Computed values

PET-MAD-S 1.6+D3(BJ) (machine-learned potential) run on rhombohedral tungsten disulfide, 2D sheet, 4-layer slab finished: cleavage energy = 0.57 J m-2
LDA run on In₂SeS (P3̄m1), 2D sheet, thickness 1 layer (remark: doubtful) finished: EA = 4.61 eV